{"formula": "cubic Co1 Mn1 Pt1 Si1", "sg": "F-43m", "xc": "r²SCAN", "maximum on-site magnetic moment [μB]": 3.79, "saturation magnetization [T]": 1.34, "magnitude of the spin polarization at the Fermi level [%]": 99, "energy change from FM to the most stable non-FM ordering [meV per magnetic atom]": 59}